When the (001) surface of TiIrSi2 (P21/m) (6.0 Å film) is calculated with r2SCAN, the surface energy is 1.97 J/m2.

When the WMoSi4(010) surface (P2_1/m) (film thickness 4.6 Å) is calculated with PET-OMat-S (machine-learned potential), the surface energy is 2.03 J/m2.

When the Ag2HgSiTe4(100) surface (I-42m) (film thickness 15.7 Å) is calculated with r2SCAN, the surface energy is 0.36 J/m2.

When the epsilon-dititanium nitride(100) surface (film thickness 7.4 Å) is calculated with PET-MAD-S 1.6 (machine-learned potential), the surface energy is 2.91 J/m2.

When the inverse Heusler Mn2CoAl(110) surface (film thickness 4.0 Å) is calculated with SCAN (remark: doubtful: it includes the strain energy of another functional's geometry), the surface energy is 1.50 J/m2.

When the PbSnSSe(11-20) surface (R3m) (film thickness 10.5 Å) is calculated with WC, the surface energy is 0.50 J/m2.

We ran PBEsol on the RhCu(11-20) surface (P-6m2) (film thickness 5.3 Å) (remark: doubtful: it includes the strain energy of another functional's geometry) and found that its surface energy is 2.33 J/m2.

We ran SevenNet-l3i5 (machine-learned potential) on the (100) surface of MnP-type NiSi (Pnma) (5.2 Å film) and found that its surface energy is 2.00 J/m2.

When the AgCu2Sn(100) surface (Pmn2_1) (film thickness 8.9 Å) is calculated with PBEsol, the surface energy is 0.93 J/m2.

We ran PBEsol on the TiCoSi(100) surface (Pnma) (film thickness 6.1 Å) and found that its surface energy is 2.88 J/m2.

We ran CHGNet 0.3.0 (machine-learned potential) on a (111) slab of ruthenium (Ru) (Fm-3m) (film thickness 6.5 Å) and found that its surface energy is 1.73 J/m2.

When the orthorhombic indium monosulfide(001) surface (film thickness 7.9 Å) is calculated with PBEsol, the surface energy is 0.37 J/m2.

We ran r2SCAN on the (11-20) surface of Ga2AlPAs2 (P3m1) (8.0 Å film) (remark: doubtful: it includes the strain energy of another functional's geometry) and found that its surface energy is 0.79 J/m2.

When the Y2ScGaN4(010) surface (Cm) (film thickness 8.1 Å) is calculated with PW91 (remark: doubtful: it includes the strain energy of another functional's geometry), the surface energy is 2.15 J/m2.

When the (010) surface of K4NaCl5 (Immm) (9.2 Å film) is calculated with PET-OMAD-S (machine-learned potential), the surface energy is 0.12 J/m2.

We ran vdW-DF on the TiNbO4(100) surface (Cmmm) (film thickness 9.9 Å) (remark: doubtful: it includes the strain energy of another functional's geometry) and found that its surface energy is 0.89 J/m2.

When the LaAgO2(11-20) surface (P6_3/mmc) (film thickness 3.8 Å) is calculated with PBE+D3(BJ) (remark: doubtful: it includes the strain energy of another functional's geometry), the surface energy is 0.89 J/m2.

When the InGa2AlP4(010) surface (Cm) (film thickness 7.9 Å) is calculated with MACE-MPA-0 (machine-learned potential), the surface energy is 0.66 J/m2.

We ran PET-OMAD-S (machine-learned potential) on the ZrTa2C3(001) surface (Immm) (film thickness 4.8 Å) and found that its surface energy is 4.17 J/m2.

We ran PBEsol on the Ni2GaSb(100) surface (Pmn2_1) (film thickness 3.7 Å) and found that its surface energy is 1.23 J/m2.

When the (311) surface of Al2Ru (Fm-3m) (12.2 Å film) is calculated with PBE (remark: doubtful: it includes the strain energy of another functional's geometry), the surface energy is 1.80 J/m2.

We ran RPBE on the (11-20) surface of GaBP2 (P3m1) (5.2 Å film) (remark: doubtful: it includes the strain energy of another functional's geometry) and found that its surface energy is 0.42 J/m2.

We ran PBE on a (11-20) slab of dicalcium nitride (Ca2N) (R-3m) (film thickness 9.0 Å) and found that its surface energy is 0.82 J/m2.

When the marcasite iron disulfide(010) surface (film thickness 13.5 Å) is calculated with PBEsol (remark: doubtful: it includes the strain energy of another functional's geometry), the surface energy is 1.50 J/m2.